| crystal | space group | case | theory | remark | result | experiment |
|---|---|---|---|---|---|---|
| TiTaCu | P4/nmm | neutral C interstitial defect, 24 atoms/cell | DFT-HSE06 | - | DOS within ~0.4 eV of E_F 0.633 states/eV per atom | - |
| SeS | P212121 | As substitutional on S (site 2 of 2), 1-in-16 replacement | DD-r²SCANH | - | computed occupied-unoccupied gap 1.274 eV; total magnetization of the cell 1 Bohr magnetons; highest spin moment of any atom 0.305 Bohr magnetons | - |
| CuAuF5 | C2/c | Cr substitutional on Cu, 1-in-4 replacement | DFT (LDA) | doubtful: the moment doesn't fit the electron count, so bands are partly filled on this k-mesh | total magnetization of the cell 2.824 Bohr magnetons; highest spin moment of any atom 2.439 Bohr magnetons | - |
| CsKCd2P2 | P-3m1 | neutral vacancy on the P sublattice, 24 atoms/cell | vdW-DF-cx | doubtful | total magnetization of the cell 0.000 Bohr magnetons; highest spin moment of any atom 0.000 Bohr magnetons | - |
| Ta3NbMo4 | P4/mmm | Ti substituting for Ta (site 3 of 3), 1 in 12 | DFT-r2SCAN | - | unit cell dimension a 4.543 Å; cell parameter along the c axis 6.426 Å; mean distance between the dopant and its 8 nearest neighbours 2.783 Å; relative change in volume per atom -0.377 % | - |
| TiMo3Se6Te2 | Imm2 | - | HSE06+D3(BJ) | - | DOS within ~0.4 eV of E_F 0.249 states/eV per atom | - |
| Pt7SnSb2 | I4/mmm | - | r²SCAN+SOC | - | computed band-gap energy 0.0 eV | - |
| α-UH2O4 | - | neutral native O interstitial, pure-element reservoirs, 56-atom supercell | MACE-MPA-0 (machine-learned potential) | - | E_form 1.2 eV | - |
| hexagonal TiB2 | - | (10-11) face, film 8.1 angstroms in thickness | DFT (LDA) | - | WF 4.9 eV | TiB2 (P6/mmm): work function 4.1 eV (298 K) |
| KHfO3 | C2/m | neutral vacancy on the O sublattice (3-fold site), pure-element reservoirs, 40-atom supercell | DFT-PBEsol | - | E_form 6.5 eV | - |
| Sr2Pt3AuSi4 | P-4m2 | neutral antisite Pt on the Au sublattice, 40 atoms/cell | optB86b-vdW | - | DOS within ~0.4 eV of E_F 0.432 states/eV per atom | - |
| Rb2AcOsO6 | Fm-3m | Ba substitutional on Rb, 1-in-8 replacement | DFT-r2SCAN | doubtful | substitution energy E_sub -2.8 eV | - |
| RbK3In4Sb4H4 | R3m | - | DFT-r2SCAN | - | volume per atom 30 Å³/atom | - |
| LaPd8In2 | P-1 | Ni substitutional on Pd (site 4 of 4), 1-in-24 replacement | DFT-HSE06 | - | DOS within ~0.4 eV of E_F 0.309 states/eV per atom | - |
| Ag2Ga2S3Te | C2 | - | DFT-HSE06 | - | computed largest E_g near the Fermi energy 1.931 eV; computed occupied-unoccupied gap 1.931 eV | - |
| AgAuAl2O4 | P-6m2 | neutral Ag-on-Al antisite, 32-atom cell, from the pure elements | SCAN | doubtful: it includes the strain energy of another functional's geometry | E_form 9.3 eV | - |
| Ti3ZnO | Cmcm | neutral Ti vacancy (site 2 of 2), 30-atom cell | DFT-PBEsol | - | DOS within ~0.4 eV of E_F 0.755 states/eV per atom | - |
| YScIn2N4 | P4mm | (110) face, film 11.7 angstroms in thickness | r²SCAN+SOC | - | CBM depth below vacuum 2.8 eV | - |
| Cd2HgSSe2 | P3m1 | (11-20) surface, 8.5 Å film | DFT-r2SCAN | - | CBM depth below vacuum 4.4 eV | - |
| TaWSi | Pnma | - | DFT-HSE06 | - | DOS within ~0.4 eV of E_F 0.482 states/eV per atom | - |
| B-Ta2O5 | - | (001) face, film 5.4 angstroms in thickness | DFT-HSE06 | - | CBM depth below vacuum 4.4 eV | Ta2O5 (phase not stated): electron affinity 3.3 eV |
| MoCrPt14 | P4/mmm | neutral B interstitial defect, pure-element reservoirs, 32-atom supercell | PET-OMat-S (machine-learned potential) | - | E_form 0.2 eV | - |
| stannite Cu2ZnSnSe4 | - | B substitutional on Sn, 1-in-4 replacement | DFT-r2SCAN | - | substitution energy E_sub 1.4 eV | - |
| Be2HgZnS4 | Cm | (010) face, film 9.2 angstroms in thickness | DFT-r2SCAN | - | ionization energy 6.1 eV | - |